{"formula": "cubic TaRu₃B", "sg": "Pm-3m, cubic", "case": "neutral tantalum interstitial (Taᵢ), 40-atom cell, chemical potentials of the pure elements", "xc": "HSE06", "remark": "doubtful: it includes the strain energy of another functional's geometry", "energy of formation [eV]": 4.67}
{"formula": "hexagonal MgRh₂", "sg": "P6₃/mmc, hexagonal", "case": "(10-10) slab, 4.4-Å-thick slab", "xc": "GGA-PBEsol", "density of electronic states g(E) within roughly 0.2 eV on either side of the Fermi level [states/eV per atom]": 1.028}
{"formula": "rhombohedral Yb₉Si₁₃Ge₂", "sg": "R3, rhombohedral", "case": "widely separated impurity pair", "xc": "r2SCAN+SOC", "remark": "doubtful", "density of electronic states g(E) within roughly 0.4 eV on either side of the Fermi level [states/eV per atom]": 3.483}
{"formula": "tetragonal TaMn₃Ni₁₂", "sg": "P4/mmm, tetragonal", "xc": "GGA-PBEsol", "density of electronic states g(E) within roughly 0.4 eV on either side of the Fermi level [states/eV per atom]": 0.909, "spin polarisation in the vicinity of the Fermi level [%]": 20.19, "VRH shear modulus G [GPa]": 107.7, "E_Hill [GPa]": 276.4, "elastic modulus C11 [GPa]": 306.4, "elastic modulus C12 [GPa]": 165.8}
{"formula": "hexagonal Sr₂H₃NO₆", "sg": "P-62m, hexagonal", "case": "potassium dopant on a strontium site (K(Sr)), 1/4 substitution", "xc": "r2SCAN+D4", "net spin magnetic moment per cell [μ_B]": 1, "max. atomic spin moment ms [μ_B]": 0.070}
{"formula": "tetragonal AgAl₆", "sg": "I4/mmm, tetragonal", "case": "neutral aluminum vacancy (V(Al)) (site 1 of 3), supercell size: 35 atoms", "xc": "HSEsol", "remark": "doubtful", "density of electronic states g(E) within roughly 0.4 eV on either side of the Fermi level [states/eV per atom]": 0.277}
{"formula": "tetragonal V₃Cu₂", "sg": "I4/mmm, tetragonal", "xc": "GAM", "density of electronic states g(E) within roughly 0.2 eV on either side of the Fermi level [states/eV per atom]": 0.748}
{"formula": "tetragonal Sc₃Ru₂Ni", "sg": "P4/mmm, tetragonal", "case": "neutral hydrogen interstitial (Hᵢ), 24-atom cell, chemical potentials of the pure elements", "xc": "GGA-PBEsol", "energy of formation [eV]": -0.68}
{"formula": "cubic NbNiCuAl", "sg": "F-43m, cubic", "case": "neutral nickel vacancy (V(Ni)), supercell size: 32 atoms", "xc": "HSE06", "density of electronic states g(E) within roughly 0.4 eV on either side of the Fermi level [states/eV per atom]": 0.364}
{"formula": "Ti6Co7Al16", "sg": "Fm-3m", "xc": "LDA", "density of electronic states g(E) within roughly 0.4 eV on either side of the Fermi level [states/eV per atom]": 0.733}
{"formula": "tetragonal Ti₃Co₂Cu", "sg": "P4/mmm, tetragonal", "xc": "r²SCAN", "density of electronic states g(E) within roughly 0.2 eV on either side of the Fermi level [states/eV per atom]": 0.727, "spin polarisation in the vicinity of the Fermi level [%]": 30.28, "max. atomic spin moment ms [μ_B]": 1.299}
{"formula": "CaZnSbH", "sg": "R-3m", "case": "(11-20) surface, 6.5 Å film", "xc": "HSE06", "ionization potential [eV]": 4.58}